Simulation summary

| formula | space group | system | functional | remark | result |
|---|---|---|---|---|---|
| ilmenite-type CuVO3 | R-3 | C_{O} center | r²SCAN with HSE06 band edges | - | unpaired-electron count n_unp at a net charge of -1 1; unpaired-electron count n_unp at a net charge of -2 0.00 |
| trigonal Sc2AlF9 (01-11) surface | P-3m1 | terminated by half a layer of F, with F and Sc2AlF6 beneath, from the bulk band edges | hybrid DFT (HSE06) | - | EA 3.20 eV |
| monoclinic HfO2 | P21/c | S on O's site next to Zr on Hf's site | hybrid DFT (HSE06) | - | charge-state transition level (+2/+4) referenced to the VBM 1.42 eV; charge-state transition level (+2/+4) under the CBM 4.26 eV; charge-state transition level (0/+2) referenced to the VBM 2.03 eV; charge-state transition level (0/+2) under the CBM 3.66 eV; charge-state transition level (-1/0) referenced to the VBM 5.29 eV; charge-state transition level (-1/0) under the CBM 0.39 eV |
| monoclinic IGZO | P2/m | (Mg_{Zn}–Si_{Ga}) defect complex, atomically ordered alloy | hybrid DFT (HSE06) | - | binding energy Eb (p-type limit, EF = Ev, isolated defects minus complex) 0.04 eV; binding energy Eb (EF = Ev + Eg/2, isolated defects minus complex) 0.04 eV; binding energy Eb (n-type limit, EF = Ec, isolated defects minus complex) 0.04 eV; binding energy Eb (neutral pair from neutral constituents, isolated defects minus complex) 0.04 eV |
| orthorhombic ScSbTe3 | Pnma | F_{Te} center, Wyckoff site 4c, atomic coordinates 0.49, 0.25, 0.62 | hybrid DFT (HSE06) | - | charge-state transition level (-1/+1) referenced to the VBM 0.86 eV; charge-state transition level (-1/+1) under the CBM 0.30 eV |
| B2 ScAl | Pm-3m | tin dissolved at low concentration | DFT (r2SCAN) | it replaces Al | dissolution energy at saturation 1.05 eV; volume difference relative to the pure host 7.4 Å³ per solute atom |
| orthorhombic LiB6C (120) surface | Amm2 | LiB-terminated, with 2 B beneath | DFT (r2SCAN) | - | calculated E_gap at the surface 0.00 eV |
| monoclinic Ag2CdSnSe3S | Cm | V_{Cd} center, at the allowed chemical potentials that minimize its formation energy | r²SCAN+rVV10 with HSE06 band edges | - | defect formation enthalpy with the Fermi energy at midgap 1.42 eV |